Computed values

[HSE06 hybrid DFT] Nb2Hf2CN2 in Imm2, (100) facet, 8.8 Å thick layer (remark: doubtful: it includes the strain energy of another functional's geometry): surface energy σ = 1.76 J m⁻²
[r2SCAN meta-GGA] AlIn2Sr2 in C2/m, (001) facet, 10.5 Å thick layer: surface energy σ = 0.65 J m⁻²
[MACE-MPA-0 (machine-learned potential)] gamma-TeO2 in P212121, (100) surface, 4.3 Å film: surface energy σ = 0.21 J m⁻²
[SevenNet-0 (machine-learned potential)] Cr2V3 in I4/mmm, (001) facet, 21.8 Å thick layer: surface energy σ = 2.93 J m⁻²
[GGA-PBEsol] AlAg2 in P4/nmm, (100) facet, 4.3 Å thick layer: surface energy σ = 1.17 J m⁻²
[HSE06 hybrid DFT] GaLiK2As2 in Cmce, (110) facet, 4.8 Å thick layer: surface energy σ = 0.41 J m⁻²
[r2SCAN+SOC] CuZnAs in P63mc, (11-20) surface, 4.1 Å film (remark: doubtful: it includes the strain energy of another functional's geometry): surface energy σ = 0.49 J m⁻²
[PET-OMat-S (machine-learned potential)] CoAuIn2Sb2 in R-3m, (11-20) facet, 8.9 Å thick layer: surface energy σ = 0.59 J m⁻²
[PET-OMAD-S (machine-learned potential)] IrPTe in Pca21, (010) facet, 6.1 Å thick layer: surface energy σ = 0.84 J m⁻²
[DFT-LDA] AlPd7Ge2 in I4/mmm, (100) facet, 8.0 Å thick layer (remark: doubtful: it includes the strain energy of another functional's geometry): surface energy σ = 1.71 J m⁻²
[GGA-PBEsol] PdNb in P4/mmm, (110) facet, 5.9 Å thick layer: surface energy σ = 2.40 J m⁻²
[HSE06 hybrid DFT] Ba2PtGa in R3m, (11-20) surface, 6.7 Å film (remark: doubtful: it includes the strain energy of another functional's geometry): surface energy σ = 0.50 J m⁻²
[GGA-PBEsol] Pt5Au4 in I4/mmm, (110) surface, 12.0 Å film: surface energy σ = 1.61 J m⁻²
[DFT-LDA] Al4RuSc5 in P4/mmm, (110) facet, 9.3 Å thick layer (remark: doubtful: it includes the strain energy of another functional's geometry): surface energy σ = 1.78 J m⁻²
[optB86b-vdW] SnGeBi2Se5 in Cm, (010) facet, 8.7 Å thick layer (remark: doubtful: it includes the strain energy of another functional's geometry): surface energy σ = 0.38 J m⁻²
[r2SCAN+SOC] Sc2Pd2Sn in P4/mbm, (100) surface, 15.0 Å film (remark: doubtful: it includes the strain energy of another functional's geometry): surface energy σ = 1.44 J m⁻²